DFT results

Task: estimate the r2SCAN result for the (10-10) facet of CeGa<sub>2</sub> in P6/mmm (terminated by a half-occupied layer of Ce, with Ga beneath).
Answer: moment within spheres of topmost atoms (Ce) 0.99 μB

Q: What does r2SCAN give for the (001) facet of B<sub>4</sub>Cr<sub>3</sub> in Immm (Cr-terminated, with B beneath)?
A: The moment within spheres of topmost atoms (Cr) is 2.59 μB.

Q: What does r2SCAN give for the (111) facet of thiospinel NiRh<sub>2</sub>S<sub>4</sub> (terminated by a half-occupied layer of Rh, with Ni beneath)?
A: The moment within spheres of topmost atoms (Ni) is 0.42 μB.

Task: estimate the r2SCAN result for the (10-11) facet of CaNi<sub>3</sub> in R-3m (terminated by a half-occupied layer of Ca, with Ni beneath).
Answer: moment within spheres of topmost atoms (Ni) 0.59 μB

Q: What does r2SCAN+U give for the (011) facet of BaCoO<sub>5</sub>Sm<sub>2</sub> in Immm (terminated by a half-occupied layer of Ba, with O beneath) (remark: 4f moments left out)?
A: The moment within spheres of topmost atoms (Co) is 2.45 μB.

Q: What does r2SCAN+U give for the (11-20) surface of CuCrO2 in P63/mmc (ending in CuCrO2 over CuCrO2)?
A: The moment within spheres of topmost atoms (Cr) is 2.38 μB.

Task: estimate the r2SCAN result for the (100) facet of IrO<sub>6</sub>PdSr<sub>2</sub> in C2/m (Sr-terminated, with O beneath).
Answer: moment within spheres of topmost atoms (O) 0.42 μB and moment within spheres of topmost atoms (Ir) 0.99 μB

Q: What does r2SCAN+rVV10 give for the (101) facet of MnSb<sub>2</sub>Sr<sub>2</sub> in Pnma (terminated by 2 Sr, with 2 Mn, 2 Sr, Sb, 2 Sb, 2 Sr, 2 Sb, Sr<sub>2</sub>Sb<sub>2</sub>, SrSb<sub>2</sub> and MnSb<sub>3</sub> beneath)?
A: The moment within spheres of topmost atoms (Mn) is 4.19 μB.

Q: What does r2SCAN+U give for the (11-1) facet of FO<sub>4</sub>PW in C2/c (O-terminated, with P beneath)?
A: The moment within spheres of topmost atoms (W) is 0.87 μB.

Q: What does r2SCAN give for the (001) facet of AlAuV in P4/nmm (Au-terminated, with Al beneath)?
A: The moment within spheres of topmost atoms (V) is 1.22 μB.

Task: estimate the r2SCAN result for the (100) surface of Pu3Si2 in P21/c (ending in Si over Pu).
Answer: moment within spheres of topmost atoms (Pu) 5.09 μB

Task: estimate the r2SCAN+U result for the (10-1) surface of Bi2NiMnO6 in P21/c (ending in half a plane of O over half a plane of O, O, Bi2NiMn, O, 2 O, 2 O and O).
Answer: moment within spheres of topmost atoms (Ni) 1.57 μB and moment within spheres of topmost atoms (Mn) 2.59 μB

Task: estimate the r2SCAN result for the (001) facet of tetragonal spinel CuMn<sub>2</sub>O<sub>4</sub> (terminated by a half-occupied layer of Cu, with 2 O beneath).
Answer: moment within spheres of topmost atoms (Mn) 3.22 μB

Task: estimate the r2SCAN result for the (11-20) surface of Sr2RuIrO6 in R-3 (ending in 2 O over O).
Answer: moment within spheres of topmost atoms (Ru) 1.26 μB and moment within spheres of topmost atoms (Ir) 0.64 μB

Q: What does r2SCAN give for the (112) facet of Al<sub>6</sub>CrTi in P4/mmm (Al6CrTi-terminated, with Al6CrTi beneath)?
A: The moment within spheres of topmost atoms (Cr) is 3.40 μB.

Q: What does r2SCAN give for the (0001) surface of PrVGe3 in P63/mmc, no. 194 (top layer half a plane of V, then PrGe3) (remark: 4f moments left out)?
A: The moment within spheres of topmost atoms (V) is 1.88 μB.